1. dissociation step [Au(H2O)2]⁺ = [Au(OH)(H2O)] + H⁺ (aqueous): ωB97M-V/SMD//B3LYP-D4 with 12 explicit outer waters (remark: this method missed its lab check; the method's mean absolute error on like measurements is 1.6 log units) pKa value at 25 °C 4.5, standard Gibbs free energy of reaction at 25 °C 25.7 kJ/mol